{"compound": "tetragonal Ta4Mo3Mn", "space_group": "P4/mmm, No. 123", "method": "r2SCAN", "free-carrier plasma frequency [eV]": 6.27, "square root of the mean-square Fermi velocity [×10⁵ m/s]": 6.56, "figure of merit ρ0λ [×10⁻¹⁶ Ω m²]": 9.06, "min. plasma freq. [eV]": 5.01, "largest intraband plasma frequency [eV]": 6.81, "resistivity scaling figure of merit ρλ for the best axis [×10⁻¹⁶ Ω m²]": 7.78}
{"compound": "monoclinic Sn2AsSe4", "space_group": "Cc, No. 9", "method": "r2SCAN+rVV10", "density of electronic states at εF [per eV per atom]": 0.12}